r2SCAN predicts that a Ga atom (with a share of the trapped electrons; neighbours O at 1.87, 1.89 and 1.94 Å; nearest metal Ga at 2.43 Å; 1.31 Å from the defect) at an O vacancy (charge 0; the missing O was bonded to 3 Ga; nearest metals Ga at 1.3 Å, Ga at 1.8 Å, Ga at 2.9 Å, Zn at 3.4 Å and Ga at 3.5 Å) in amorphous oxide of Ga and Zn in the atomic ratio 2:1 (remark: not checked against measurements; a learned potential made the glass; includes a lasting rearrangement of the glass; with the core hole its sign may differ) has an initial-state Ga 1s core-level binding energy shift relative to the Ga average in the defect-free film of -0.15 eV and an initial-state Ga 1s core-level binding energy shift relative to the same atom in the defect-free structure of -0.28 eV.

r2SCAN predicts that a Ga atom (bonded to 5 O; 2.70 Å from the defect) at an O vacancy (charge 0; the missing O was bonded to 3 In; nearest metals In at 1.9 Å, In at 2.0 Å, In at 2.6 Å, Ga at 2.7 Å and Ga at 3.2 Å) in amorphous multicomponent oxide with In, Ga and Zn cations in a mole ratio of 2:1:3 (remark: not checked against measurements; a learned potential made the glass; with the core hole its sign may differ) has an initial-state Ga 1s core-level binding energy shift relative to the Ga average in the defect-free film of -0.12 eV and an initial-state Ga 1s core-level binding energy shift relative to the same atom in the defect-free structure of 0.08 eV.

r2SCAN predicts that a Ga atom (neighbours O at 1.85, 1.85, 1.85 and 1.87 Å; nearest metal Ga at 2.94 Å; 2.57 Å from the defect) at an O vacancy (charge +2; the missing O was bonded to 3 Ga; nearest metals Ga at 2.2 Å, Ga at 2.6 Å, Ga at 2.6 Å, Ga at 3.1 Å and Ga at 3.2 Å) in amorphous oxide of In and Ga in the atomic ratio 1:2 (remark: not checked against measurements; a learned potential made the glass; includes a lasting rearrangement of the glass; without the cell's charged background, about 0.2 eV higher per unit of positive charge; with the core hole its sign may differ) has an initial-state Ga 1s core-level binding energy shift relative to the Ga average in the defect-free film of 0.51 eV and an initial-state Ga 1s core-level binding energy shift relative to the same atom in the defect-free structure of 0.45 eV.

r2SCAN predicts that a Ga atom (bonded to 4 O; 3.66 Å from the defect) at an O vacancy (charge +2; the missing O was bonded to 1 In and 2 Ga; nearest metals Ga at 2.1 Å, Ga at 2.2 Å, In at 2.3 Å, Ga at 3.2 Å and In at 3.5 Å) in amorphous oxide of In and Ga in the atomic ratio 2:1 (remark: not checked against measurements; a learned potential made the glass; without the cell's charged background, about 0.2 eV higher per unit of positive charge; with the core hole its sign may differ) has an initial-state Ga 1s core-level binding energy shift relative to the Ga average in the defect-free film of 0.36 eV and an initial-state Ga 1s core-level binding energy shift relative to the same atom in the defect-free structure of -0.03 eV.

r2SCAN gives a Ga atom (neighbours O at 1.82, 1.83, 1.84 and 1.98 Å; nearest metal Ga at 3.11 Å; 2.52 Å from the defect) at interstitial H (charge +1; as a hydroxyl; nearest metals Zn at 2.4 Å, Ga at 2.5 Å, In at 2.6 Å, In at 2.8 Å and In at 2.9 Å) in amorphous In-Ga-Zn oxide (In:Ga:Zn = 4:1:1) (remark: not checked against measurements; a learned potential made the glass; without the cell's charged background, about 0.2 eV higher per unit of positive charge; with the core hole its sign may differ) an initial-state Ga 1s core-level binding energy shift relative to the Ga average in the defect-free film of 0.56 eV and an initial-state Ga 1s core-level binding energy shift relative to the same atom in the defect-free structure of 0.43 eV.

r2SCAN gives a Ga atom (bonded to 5 O; 3.82 Å from the defect) at interstitial H (charge +1; as a hydroxyl; nearest metals Ga at 2.3 Å, Ga at 2.5 Å, In at 2.5 Å, Ga at 2.6 Å and Ga at 3.0 Å) in amorphous oxide of In and Ga in the atomic ratio 1:5 (remark: not checked against measurements; a learned potential made the glass; without the cell's charged background, about 0.2 eV higher per unit of positive charge; with the core hole its sign may differ) an initial-state Ga 1s core-level binding energy shift relative to the Ga average in the defect-free film of -0.47 eV and an initial-state Ga 1s core-level binding energy shift relative to the same atom in the defect-free structure of 0.01 eV.

r2SCAN gives a Ga atom (neighbours O at 1.83, 1.84, 1.84 and 1.87 Å; nearest metal Ga at 2.86 Å; 2.46 Å from the defect) at an O vacancy (charge +2; the missing O was bonded to 3 Ga; nearest metals Ga at 2.2 Å, Ga at 2.4 Å, Ga at 2.5 Å, Ga at 2.5 Å and Ga at 2.8 Å) in amorphous oxide of Ga and Zn in the atomic ratio 5:1 (remark: not checked against measurements; a learned potential made the glass; includes a lasting rearrangement of the glass; without the cell's charged background, about 0.2 eV higher per unit of positive charge; with the core hole its sign may differ) an initial-state Ga 1s core-level binding energy shift relative to the Ga average in the defect-free film of 0.52 eV and an initial-state Ga 1s core-level binding energy shift relative to the same atom in the defect-free structure of 0.70 eV.

r2SCAN predicts that a Ga atom (bonded to 4 O; to 5 O without the defect; 2.38 Å from the defect) at an O vacancy holding two H (charge 0; as two H on metals; the missing O was bonded to 3 In and 1 Ga; nearest metals In at 1.9 Å, In at 2.1 Å, Ga at 2.4 Å, In at 2.5 Å and In at 3.9 Å) in amorphous oxide of In and Ga in the atomic ratio 1:1 (remark: not checked against measurements; a learned potential made the glass; with the core hole its sign may differ) has an initial-state Ga 1s core-level binding energy shift relative to the Ga average in the defect-free film of 0.25 eV and an initial-state Ga 1s core-level binding energy shift relative to the same atom in the defect-free structure of 0.20 eV.

r2SCAN predicts that a Ga atom (bonded to 4 O; 2.44 Å from the defect) at an O vacancy (charge +2; the missing O was bonded to 2 Ga and 1 Zn; nearest metals Ga at 2.0 Å, Ga at 2.4 Å, Zn at 2.7 Å, Ga at 3.5 Å and Ga at 3.7 Å) in amorphous oxide of Ga and Zn in the atomic ratio 1:1 (remark: not checked against measurements; a learned potential made the glass; without the cell's charged background, about 0.2 eV higher per unit of positive charge; with the core hole its sign may differ) has an initial-state Ga 1s core-level binding energy shift relative to the Ga average in the defect-free film of 0.40 eV and an initial-state Ga 1s core-level binding energy shift relative to the same atom in the defect-free structure of 0.19 eV.

r2SCAN gives a Ga atom (bonded to 4 O; to 5 O without the defect; 2.30 Å from the defect) at an O vacancy (charge 0; the missing O was bonded to 1 In, 2 Ga and 1 Zn; nearest metals In at 1.6 Å, Ga at 1.7 Å, Ga at 2.3 Å, Zn at 2.8 Å and Ga at 3.4 Å) in amorphous multicomponent oxide with In, Ga and Zn cations in a mole ratio of 2:3:1 (remark: not checked against measurements; a learned potential made the glass; with the core hole its sign may differ) an initial-state Ga 1s core-level binding energy shift relative to the Ga average in the defect-free film of 0.52 eV and an initial-state Ga 1s core-level binding energy shift relative to the same atom in the defect-free structure of 0.28 eV.

r2SCAN gives a Ga atom (bonded to 4 O; 3.53 Å from the defect) at an O vacancy (charge 0; the missing O was bonded to 2 In and 1 Zn; nearest metals In at 1.9 Å, Zn at 2.3 Å, Zn at 2.6 Å, In at 2.7 Å and Zn at 3.2 Å) in amorphous multicomponent oxide with In, Ga and Zn cations in a mole ratio of 2:1:2 (remark: not checked against measurements; a learned potential made the glass; it may ionize in a larger cell; with the core hole its sign may differ) an initial-state Ga 1s core-level binding energy shift relative to the Ga average in the defect-free film of -0.12 eV and an initial-state Ga 1s core-level binding energy shift relative to the same atom in the defect-free structure of -0.21 eV.

r2SCAN gives a Ga atom (bonded to 5 O; 3.73 Å from the defect) at an O vacancy (charge 0; the missing O was bonded to 3 Ga; nearest metals Ga at 1.6 Å, Ga at 1.7 Å, Ga at 1.8 Å, Ga at 3.2 Å and Ga at 3.4 Å) in amorphous Ga2O3 (remark: not checked against measurements; a learned potential made the glass; with the core hole its sign may differ) an initial-state Ga 1s core-level binding energy shift relative to the Ga average in the defect-free film of -0.06 eV and an initial-state Ga 1s core-level binding energy shift relative to the same atom in the defect-free structure of -0.04 eV.

r2SCAN gives a Ga atom (with a share of the trapped electrons; neighbours O at 1.83 and 1.90 Å; H at 1.65 Å; nearest metal In at 2.86 Å; 1.37 Å from the defect) at an O vacancy with one H 2.3 Å away (charge -1; as H on metal; the missing O was bonded to 2 In and 1 Ga; the metals nearest to the vacant site are Ga at 1.4 Å, In at 1.8 Å, In at 2.2 Å, Ga at 3.3 Å and Zn at 3.5 Å) in melt-quenched amorphous InGaZnO₄ (quench rate 3 K/ps) (remark: not checked against measurements; a learned potential made the glass; metals trap two of the electrons, and in HSE06 such forms are almost never as stable as charge +1; without the cell's charged background, about 0.2 eV higher per unit of positive charge; with the core hole its sign may differ) an initial-state Ga 1s core-level binding energy shift relative to the Ga average in the defect-free film of 0.28 eV and an initial-state Ga 1s core-level binding energy shift relative to the same atom in the defect-free structure of 0.33 eV.

r2SCAN gives a Ga atom (bonded to 5 O; 2.38 Å from the defect) at interstitial H (charge +1; as a hydroxyl; nearest metals Ga at 2.4 Å, Zn at 2.6 Å, Ga at 2.7 Å, Ga at 3.3 Å and In at 3.4 Å) in amorphous multicomponent oxide with In, Ga and Zn cations in a mole ratio of 1:2:1 (remark: not checked against measurements; a learned potential made the glass; without the cell's charged background, about 0.2 eV higher per unit of positive charge; with the core hole its sign may differ) an initial-state Ga 1s core-level binding energy shift relative to the Ga average in the defect-free film of 0.42 eV and an initial-state Ga 1s core-level binding energy shift relative to the same atom in the defect-free structure of 0.15 eV.

r2SCAN predicts that a Ga atom (bonded to 5 O; 3.76 Å from the defect) at an O vacancy (charge +2; the missing O was bonded to 4 Zn; nearest metals Zn at 1.9 Å, Zn at 2.1 Å, Zn at 2.4 Å, Zn at 3.0 Å and Zn at 3.3 Å) in amorphous Ga-Zn oxide (Ga:Zn = 1:2) (remark: not checked against measurements; a learned potential made the glass; without the cell's charged background, about 0.2 eV higher per unit of positive charge; with the core hole its sign may differ) has an initial-state Ga 1s core-level binding energy shift relative to the Ga average in the defect-free film of 0.11 eV and an initial-state Ga 1s core-level binding energy shift relative to the same atom in the defect-free structure of -0.07 eV.

r2SCAN gives a Ga atom (bonded to 4 O; 3.08 Å from the defect) at an O vacancy holding one H (charge -1; as H on metal; the missing O was bonded to 4 In; nearest metals In at 1.8 Å, In at 1.9 Å, In at 2.1 Å, In at 2.8 Å and Ga at 3.7 Å) in amorphous multicomponent oxide with In, Ga and Zn cations in a mole ratio of 5:1:3 (remark: not checked against measurements; a learned potential made the glass; it may ionize in a larger cell; metals trap two of the electrons, and in HSE06 such forms are almost never as stable as charge +1; without the cell's charged background, about 0.2 eV higher per unit of positive charge; with the core hole its sign may differ) an initial-state Ga 1s core-level binding energy shift relative to the Ga average in the defect-free film of -0.01 eV and an initial-state Ga 1s core-level binding energy shift relative to the same atom in the defect-free structure of -0.12 eV.

r2SCAN predicts that a Ga atom (with a share of the trapped electrons; neighbours O at 1.85, 1.90 and 1.92 Å; nearest metal Ga at 3.06 Å; 1.7 Å from the defect) at an O vacancy (charge 0; the missing O was bonded to 2 In and 2 Ga; nearest metals Ga at 1.7 Å, In at 2.3 Å, Ga at 2.4 Å, In at 2.5 Å and Ga at 3.5 Å) in amorphous oxide of In and Ga in the atomic ratio 3:1 (remark: not checked against measurements; a learned potential made the glass; the structure isn't a minimum in HSE06; it may ionize in a larger cell; with the core hole its sign may differ) has an initial-state Ga 1s core-level binding energy shift relative to the Ga average in the defect-free film of -0.04 eV and an initial-state Ga 1s core-level binding energy shift relative to the same atom in the defect-free structure of 0.08 eV.

r2SCAN gives a Ga atom (bonded to 6 O; to 5 O without the defect; 2.51 Å from the defect) at interstitial H (charge -1; as a hydroxyl; nearest metals Zn at 2.4 Å, Ga at 2.4 Å, Ga at 2.4 Å, Ga at 2.5 Å and Ga at 2.7 Å) in amorphous multicomponent oxide with In, Ga and Zn cations in a mole ratio of 1:4:1 (remark: not checked against measurements; a learned potential made the glass; metals trap two of the electrons, and in HSE06 such forms are almost never as stable as charge +1; includes a lasting rearrangement of the glass; without the cell's charged background, about 0.2 eV higher per unit of positive charge; with the core hole its sign may differ) an initial-state Ga 1s core-level binding energy shift relative to the Ga average in the defect-free film of -0.40 eV and an initial-state Ga 1s core-level binding energy shift relative to the same atom in the defect-free structure of -0.74 eV.

r2SCAN gives a Ga atom (bonded to 4 O; 3.22 Å from the defect) at an O vacancy with one H 2.1 Å away (charge -1; as H on metal; the missing O was bonded to 2 In and 1 Ga; the metals nearest to the vacant site are Ga at 1.5 Å, In at 1.7 Å, In at 2.3 Å, Ga at 3.8 Å and In at 3.9 Å) in amorphous In-Ga-Zn oxide (In:Ga:Zn = 2:1:1) (remark: not checked against measurements; a learned potential made the glass; metals trap two of the electrons, and in HSE06 such forms are almost never as stable as charge +1; without the cell's charged background, about 0.2 eV higher per unit of positive charge; with the core hole its sign may differ) an initial-state Ga 1s core-level binding energy shift relative to the Ga average in the defect-free film of -0.23 eV and an initial-state Ga 1s core-level binding energy shift relative to the same atom in the defect-free structure of -0.12 eV.

r2SCAN predicts that a Ga atom (bonded to 4 O; 3.96 Å from the defect) at an O vacancy with one H 4.2 Å away (charge -1; as H on metal; the missing O was bonded to 1 Ga and 3 Zn; the metals nearest to the vacant site are Zn at 1.4 Å, Zn at 1.4 Å, Zn at 1.6 Å, Zn at 3.4 Å and Zn at 3.4 Å) in amorphous multicomponent oxide with In, Ga and Zn cations in a mole ratio of 1:3:6 (remark: not checked against measurements; a learned potential made the glass; metals trap two of the electrons, and in HSE06 such forms are almost never as stable as charge +1; without the cell's charged background, about 0.2 eV higher per unit of positive charge; with the core hole its sign may differ) has an initial-state Ga 1s core-level binding energy shift relative to the Ga average in the defect-free film of -0.04 eV and an initial-state Ga 1s core-level binding energy shift relative to the same atom in the defect-free structure of -0.03 eV.

r2SCAN predicts that a Ga atom (neighbours O at 1.78, 1.83, 1.84 and 1.96 Å; nearest metal Ga at 2.79 Å; 3.25 Å from the defect) at an O vacancy (charge +2; the missing O was bonded to 3 Ga; nearest metals Ga at 1.9 Å, Ga at 2.1 Å, Ga at 2.4 Å, Ga at 3.3 Å and Ga at 3.3 Å) in amorphous multicomponent oxide with In, Ga and Zn cations in a mole ratio of 1:3:2 (remark: not checked against measurements; a learned potential made the glass; includes a lasting rearrangement of the glass; without the cell's charged background, about 0.2 eV higher per unit of positive charge; with the core hole its sign may differ) has an initial-state Ga 1s core-level binding energy shift relative to the Ga average in the defect-free film of 0.57 eV and an initial-state Ga 1s core-level binding energy shift relative to the same atom in the defect-free structure of 0.59 eV.

r2SCAN predicts that a Ga atom (bonded to 4 O; 3.26 Å from the defect) at an O vacancy with two H 2.1 and 4.1 Å away (charge +2; as one H on metal and a hydroxyl; the missing O was bonded to 1 In and 2 Ga; the metals nearest to the vacant site are Ga at 2.4 Å, In at 2.5 Å, Ga at 2.6 Å, In at 3.2 Å and In at 3.3 Å) in amorphous In-Ga-Zn oxide (In:Ga:Zn = 3:2:1) (remark: not checked against measurements; a learned potential made the glass; without the cell's charged background, about 0.2 eV higher per unit of positive charge; with the core hole its sign may differ) has an initial-state Ga 1s core-level binding energy shift relative to the Ga average in the defect-free film of 0.55 eV and an initial-state Ga 1s core-level binding energy shift relative to the same atom in the defect-free structure of 0.30 eV.